First-principles data

According to r2SCAN+rVV10, AsP in C2/m, monoclinic has a bulk interlayer spacing of 5.45 angstrom and a shortest distance between atoms in adjacent layers of 3.67 angstrom.

At the r2SCAN with HSE06 band edges level, carbon incorporated on the nitrogen sublattice in Ba₂VN₃ (barium vanadium nitride) in Cmce, orthorhombic (site 8e at 0.25 0.28 0.25) (remark: further charges may be stable) shows a N_unpaired (q = +1) of 2, a N_unpaired (q = 0) of 1 and a N_unpaired (q = -1) of 0.00.

At the DD-RSH-CAM level, F on O's site in Hg(NO3)(OH) in P21/c (site 4e at 0.11 0.63 0.9) shows an ε(−1/+1) − Ev of 3.89 eV and an Ec − ε(−1/+1) of 1.97 eV.

According to r2SCAN+rVV10, AgMg₃Cl₈ (silver magnesium chloride) in C2/m, monoclinic has a net spin moment of 0.0 μ_B/atom.